First-principles data

According to ωB97X-D3(BJ), the gas-phase ligand exchange SnCl4 + SiH3N(CH3)2 → Sn(N(CH3)2)Cl3 + SiH3Cl has a distance between the Sn and Cl atoms of the reacting bond in the first reactant of 2.28 Å, a Mayer bond order (MBO) of the reactive Sn–Cl bond in the first reactant of 1.04, a Hirshfeld charge of Sn in the first reactant of 0.56 e, a bond distance d(Si–N) (reactant 2, reacting bond) of 1.72 Å, a Mayer bond order (MBO) of the reactive Si–N bond in the second reactant of 1.11 and a Hirshfeld charge on Si in the second reactant of 0.34 e. According to r2SCAN with semicore states, an In atom (bonded to 6 O at 2.10 to 2.40 Å) in a-InGaZnO (In:Ga:Zn = 2:1:1) (defect-free quenched configuration #4) (remark: such values missed their lab check, which had only other elements; a learned potential made the glass) has a ¹¹⁵In quadrupolar coupling constant C_Q of -82 MHz. At the RPBE level, Sigma-3 (111)[1$\bar{1}$0] symmetric tilt grain boundary in face-centred cubic Cu (remark: not checked against measurements) shows a separation work of 2.25 J m-2. At the ωB97M-V//ωB97X-D3(BJ) level, the gas-phase dissociation B(OMe)2⁻ → B(OMe) + OCH3⁻ (remark: not checked against measurements) shows a dissociation energy at 0 K of 2.52 eV.